1. Dy2SiTe [R-3m]: DFT (r2SCAN) lowest plasma frequency ωp along any direction 1.76 eV, max. eigenvalue of the ωp tensor 2.05 eV, rms Fermi velocity 5.82 10⁵ m/s, ρ0λ 75.6 10⁻¹⁶ Ω m², minimum ρλ over the transport axes 70.0 10⁻¹⁶ Ω m², resistivity × electron MFP, worst axis 90.2 10⁻¹⁶ Ω m²